Computed values

At the RPBE level, Sn2SbTe (R-3m) (remark: on (0001)) shows a potential of zero charge in RPBE of -0.02 V and a double layer's capacitance in RPBE of 13.4 μF/cm².

At the RPBE level, Nb3SeS4 (P3m1) (remark: on (0001)) shows a potential of zero charge in RPBE of 1.30 V and a double layer's capacitance in RPBE of 11.4 μF/cm².

According to RPBE, copper(II) telluride (CuTe) (R-3m) (remark: on (0 1 −1 11)) has a potential of zero charge in RPBE of 0.31 V and a double layer's capacitance in RPBE of 15.5 μF/cm².

At the RPBE level, AgGa2Te4 (R-3m) (remark: on (0001)) shows a potential of zero charge in RPBE of -0.62 V and a double layer's capacitance in RPBE of 10.1 μF/cm².

According to RPBE, LiSc2Te4 (R-3m) (remark: on (0001)) has a potential of zero charge in RPBE of 0.99 V and a double layer's capacitance in RPBE of 13.1 μF/cm².

According to RPBE, MgSn2Te4 (R-3m) (remark: on (0001)) has a potential of zero charge in RPBE of 0.11 V and a double layer's capacitance in RPBE of 13.3 μF/cm².

At the RPBE level, Pb3Er8Bi5Te24 (Cm) (remark: on (001)) shows a potential of zero charge in RPBE of 1.17 V and a double layer's capacitance in RPBE of 11.7 μF/cm².